With HSE06 hybrid DFT, we obtain for potassium dichloroiodate(11-20) surface [P63/mmc, hexagonal] (slab thickness = 12.5 Å) an ionization energy of 6.57 eV.

With rev-vdW-DF2, we obtain for an ultrathin sheet of ordered W0.5Mo0.5Te0.5SSe0.5 (remark: doubtful) an ionization energy of 6.15 eV.

Calculations on ordered AgTe0.5S1.5(010) surface [Cc, monoclinic] (slab thickness = 5.7 Å) with HISS+SOC yield an ionization energy of 6.30 eV.

With r2SCAN+SOC, we obtain for CuLaS2(100) surface [Pnma, orthorhombic] (slab thickness = 14.3 Å) an ionization energy of 5.17 eV.

With WC, we obtain for Bi2ZnF8(010) surface [C2/m, monoclinic] (slab thickness = 11.0 Å) an ionization energy of 7.50 eV.

With r2SCAN+D3(BJ)-ATM, we obtain for TiMgLi2O4(100) surface [I-4m2, tetragonal] (slab thickness = 4.0 Å) an ionization energy of 5.96 eV.

Calculations on thorium tetrachloride(001) surface [I41/a, tetragonal] (slab thickness = 12.8 Å) with DFT (PBEsol) yield an ionization energy of 8.34 eV.

Calculations on the (001) surface of Ba2SeTe [Pmmn] (9.6 Å film) with DFT (PBEsol) yield an ionization energy of 4.09 eV.

Calculations on Zn2Mg2BaGe2(11-20) surface [R-3m, rhombohedral] (slab thickness = 4.5 Å) with r2SCAN meta-GGA yield an ionization energy of 3.46 eV.

With DFT-LDA, we obtain for the (11-20) surface of LaSF [P-6m2] (12.3 Å film) an ionization energy of 5.38 eV.

Calculations on the (110) surface of InGaBi2 [I-42d] (4.6 Å film) with BEEF-vdW yield an ionization energy of 4.56 eV.

Calculations on YLi2RbCl6(11-20) surface [R-3, rhombohedral] (slab thickness = 6.5 Å) with DFT (PBEsol) yield an ionization energy of 7.00 eV.

Calculations on silver(II) fluoride(010) surface [Pbcn, orthorhombic] (slab thickness = 5.3 Å) with r2SCAN meta-GGA yield an ionization energy of 7.71 eV.

Calculations on an ultrathin sheet of NbSe2I2 [C2/m, monoclinic] (1 ML) with r2SCAN+D3(BJ) yield an ionization energy of 5.45 eV.

With mBEEF, we obtain for a (110) thin film of lanthanum dititanate (film thickness ~12 Å, plane indexed on the ordered lattice) an ionization energy of 6.54 eV.

Calculations on a (11-20) thin film of CuScO2 (thickness: approx. 10 Å) with DFT-LDA yield an ionization energy of 4.67 eV.

Calculations on the (110) surface of Ag2SiAs2 [I-42d] (12.0 Å film) with sX-LDA yield an ionization energy of 5.46 eV.

With WC, we obtain for MnSrCs2Br6(10-10) surface [P-3m1, trigonal] (slab thickness = 6.7 Å) an ionization energy of 4.86 eV.

Calculations on RbSb(001) surface [P212121, orthorhombic] (slab thickness = 12.7 Å) with HSE06 hybrid DFT yield an ionization energy of 2.45 eV.

Calculations on the (100) surface of BaCuPS4 [I-4] (16.9 Å film) with HSE06 hybrid DFT yield an ionization energy of 5.69 eV.

With rSCAN, we obtain for AuSrSbTe3(010) surface [P21/m, monoclinic] (slab thickness = 11.0 Å) an ionization energy of 4.80 eV.

Calculations on the (110) surface of Fr2NaFeCl6 [Fm-3m] (11.0 Å film) with DFT (PBEsol) yield an ionization energy of 5.88 eV.

Calculations on a (11-20) thin film of RhKF6 (thickness: approx. 8 Å) with HSE06 hybrid DFT yield an ionization energy of 9.75 eV.

With SG4, we obtain for Zn2PbCs2S4(010) surface [C2/m, monoclinic] (slab thickness = 8.1 Å) an ionization energy of 4.03 eV.

With TM, we obtain for KGeO6I(11-20) surface [P312, trigonal] (slab thickness = 7.6 Å) an ionization energy of 6.50 eV.

With HSE12, we obtain for SnRbCl2I(110) surface [P21/m, monoclinic] (slab thickness = 9.2 Å) an ionization energy of 6.83 eV.

Calculations on silver antimony sulfide(100) surface [Pnma, orthorhombic] (slab thickness = 12.4 Å) with r2SCAN meta-GGA yield an ionization energy of 5.69 eV.

Calculations on the (100) surface of rutile GeO2 [P42/mnm] (4.4 Å film) with DFT-LDA yield an ionization energy of 8.89 eV.

Calculations on cadmium oxide(0001) surface [P63/m, hexagonal] (slab thickness = 5.6 Å) with HSE06 hybrid DFT yield an ionization energy of 6.36 eV.

With DFT (PBEsol), we obtain for zinc diphosphide(100) surface [Pna21, orthorhombic] (slab thickness = 18.4 Å) an ionization energy of 5.05 eV.

With HSE06 hybrid DFT, we obtain for the (010) surface of PbSnS2 [C2/m] (12.3 Å film) (remark: doubtful: the cells may differ in a second way, such as a distortion that only some of them made, so their differences needn't come from the stated change) an ionization energy of 4.74 eV.

Calculations on tungsten dinitride(10-11) surface [P6422, hexagonal] (slab thickness = 11.9 Å) with optB88-vdW yield an ionization energy of 5.14 eV.